DFT results

When InAlO3 (space group I4/mcm, No. 140) is calculated with GW (G₀W₀@PBE), the calculated E_g^dir is 1.633 eV.

When AuLi (space group P6_3/mmc, No. 194) (same cell size and shape as AuSn) is calculated with PBEsol, the softest optical mode frequency at q = 0 (negative if unstable) is 66.23 1/cm.